Computed values

* PtSSe, 2D slab, 2L, parallel, top-layer S over bottom-layer Pt: PBE+D3(BJ) calculated bandgap 0.76 eV
* InTe, sheet, two layers, parallel, Te over In: HSE06 calculated bandgap 1.59 eV
* Al3Ga3P4As2 [Cm, #8], 1:1 superlattice: GW (G₀W₀@PBE) calculated bandgap 1.99 eV
* Ga3P2As [Cm, #8]: PBE0@PBE calculated bandgap 2.43 eV